Simulation summary

DFT (PBEsol) predicts that a neutral Al vacancy (site 3 of 3) in AgAl6 (R-3m) (28-atom cell, Ag-rich) (remark: doubtful) has a defect formation energy of 0.90 eV.
DFT (PBEsol) gives a neutral Hf vacancy (next to 9 Ag and 1 Pd) in Hf2PdAg3 (P4mm) (24-atom cell, from the pure elements) a defect formation energy of 1.75 eV.
DFT (PBEsol) predicts that a neutral scandium-site vacancy in tetragonal TiSc4As5 (I4/m) (supercell size: 40 atoms, reference: pure elements) has a defect formation energy of 4.36 eV.
r2SCAN+D3(BJ) gives a neutral germanium-site vacancy (site 1 of 4) in orthorhombic Ir4Ba3Ge16 (Fmmm) (supercell size: 46 atoms, reference: pure elements) (remark: doubtful: it includes the strain energy of another functional's geometry) a defect formation energy of 0.77 eV.
HSE06 hybrid DFT gives a neutral sulfur-site vacancy in tetragonal Bi2Sc2Sr2S (I4/mmm) (supercell size: 35 atoms, reference: pure elements) (remark: doubtful: it includes the strain energy of another functional's geometry) a defect formation energy of 3.72 eV.
DFT (PBEsol) gives a neutral indium-site vacancy (site 3 of 4) in monoclinic Ga2In4P3As3 (Pm) (supercell size: 24 atoms, reference: pure elements) (remark: doubtful) a defect formation energy of 2.72 eV.
DFT-LDA predicts that neutral antisite silicon on the carbon sublattice in orthorhombic SnSi4C (Imm2) (supercell size: 30 atoms, reference: pure elements) (remark: doubtful: it includes the strain energy of another functional's geometry) has a defect formation energy of -2.39 eV.
DFT (PBEsol) predicts that a neutral selenium-site vacancy (next to 1 Hg and 3 Zn) in triclinic Zn5Hg2Se2Te5 (P1) (supercell size: 28 atoms, reference: pure elements) (remark: doubtful: a label or description may not fit the structure that was computed) has a defect formation energy of 1.96 eV.
BEEF-vdW predicts that neutral antisite palladium on the manganese sublattice in tetragonal GaPd2Mn (P4/mmm) (supercell size: 32 atoms, reference: pure elements) (remark: doubtful: it includes the strain energy of another functional's geometry) has a defect formation energy of -0.51 eV.
Tersoff (force field) gives a neutral Ge vacancy (site 2 of 2) in Ge (P42/mnm) (48-atom cell, from the pure elements) a defect formation energy of 2.92 eV.
HSE06 hybrid DFT predicts that the neutral oxygen interstitial in tetragonal Ir9HfSc2 (P4/mmm) (supercell size: 24 atoms, reference: pure elements) (remark: doubtful: it includes the strain energy of another functional's geometry) has a defect formation energy of -0.27 eV.
r2SCAN meta-GGA gives a neutral lanthanum-site vacancy in tetragonal Pt4MnLa2Si3 (P-4m2) (supercell size: 30 atoms, reference: pure elements) (remark: not the ground state) a defect formation energy of 4.45 eV.